First-principles data

Al₈Rh₂Co (Immm, orthorhombic) by DFT (r2SCAN) => Re(ε) at 633 nm 6.5, imaginary part of the dielectric function at 633 nm 18
Sn₃Tl₂Se₆ (C2/m, monoclinic) by r2SCAN+rVV10 => Re(ε) at 633 nm 9.1, imaginary part of the dielectric function at 633 nm 7.2
GaRhRuNb (I4̄m2, tetragonal) by DFT (r2SCAN) => Re(ε) at 633 nm 20, imaginary part of the dielectric function at 633 nm 26
CoTaSi (P2₁/m, monoclinic) by DFT (r2SCAN) => Re(ε) at 633 nm 6.2, imaginary part of the dielectric function at 633 nm 27
SnCu₂S₃ (Cmc2₁, orthorhombic) by DFT (r2SCAN) => Re(ε) at 633 nm 9.5, imaginary part of the dielectric function at 633 nm 7.3
Sn₂Al₂Y (Cmcm, orthorhombic) by DFT (r2SCAN) => Re(ε) at 633 nm -19, imaginary part of the dielectric function at 633 nm 28
NiSr₂Si₃ (Fmmm, orthorhombic) by DFT (r2SCAN) => Re(ε) at 633 nm 2.4, imaginary part of the dielectric function at 633 nm 9.4
LaMg4Ir2 (P42/mnm) by DFT (r2SCAN) => Re(ε) at 633 nm -5.4, imaginary part of the dielectric function at 633 nm 21
MgSc₃O (Cmcm, orthorhombic) by DFT (r2SCAN) => Re(ε) at 633 nm -3.3, imaginary part of the dielectric function at 633 nm 12
MgYB (Cmcm, orthorhombic) by DFT (r2SCAN) => Re(ε) at 633 nm -8.7, imaginary part of the dielectric function at 633 nm 17
Ni2Al5 (P63/mmc) by DFT (r2SCAN) => Re(ε) at 633 nm 2.0, imaginary part of the dielectric function at 633 nm 32
hcp Rh (P6₃/mmc, hexagonal) by DFT (r2SCAN) => Re(ε) at 633 nm -30, imaginary part of the dielectric function at 633 nm 39